Computed values

DFT (LDA) gives PdCoSi [P-62m] a density of states within about 0.2 eV of the Fermi level of 0.839 states/eV per atom.
DFT-PBE gives TiMoSi2 [Pmmm] (remark: without LO-TO splitting) a highest zone-center phonon of 421 cm⁻¹.
DFT-r2SCAN gives Ti3NiSi4 [Pm] (+1% uniaxial strain along [010]) a volume of 14 Å³ per atom.
r2SCAN+D3(BJ)-ATM predicts that InGa3Al2N6 [P-4m2] ((110)-plane biaxial strain: -2.25%) has a volume of 11 Å³ per atom.